Calculated properties

compound & space group & method & theoretical band gap [eV] \\
\hline
Ca$_{4}$AsSbO & I4mm & HSE12s & 1.83 \\
BaSrNF & R3m & DD-r²SCANH & 3.36 \\